Simulation summary

formula & space group & case & theory & result \\
\hline
Fr$_{2}$MgS$_{2}$ & Ibam, orthorhombic & - & r2SCAN meta-GGA & a-axis length 7.556 Å; lattice parameter b 14.22 Å; c-axis lattice parameter 6.581 Å \\
Ta$_{5}$Au & Cmmm, orthorhombic & - & PET-MAD-S 1.6 (machine-learned potential) & average volume per atom 17.8 Å³/atom \\
stannite Cu$_{2}$HgGeS$_{4}$ & I$\bar{4}$2m, tetragonal & sulfur-site tellurium, site fraction 1/16 & r2SCAN+D3(BJ)-ATM & substitutional energy 0.98 eV \\
SrAg$_{2}$Al$_{5}$ & Immm, orthorhombic & silver-site gold, site fraction 1/8 & DFT (PBEsol) & mean density of states in a window of roughly ±0.4 eV centred on E$_{F}$ 0.296 states/eV per atom \\